DFT results

compound; symmetry; case; functional; V/N [Å³/atom]
ordered Cd₀.₄Hg₀.₆Te; R3m, rhombohedral; ε_biax = -3% in the (0001) plane; Stillinger-Weber (force field); 33
VZrCN; R3m, rhombohedral; -; PET-OMat-S (machine-learned potential); 11
ordered In₀.₅Al₀.₅P₀.₂₅As₀.₇₅; Pmm2, orthorhombic; -; MS1; 25
CaZr₂Ir₂; I4/mmm, tetragonal; ε_biax = +3% in the (001) plane; LAK; 24
HfAgSi; P-6m2; -; r²SCAN; 17
CaRhZn; Imma, orthorhombic; -; r²SCAN; 18
VMo; Imma, orthorhombic; -; r²SCAN+SOC; 14
ordered In₀.₄Ga₀.₂Al₀.₄Sb; Imm2, orthorhombic; -; PET-OMat-S (machine-learned potential); 33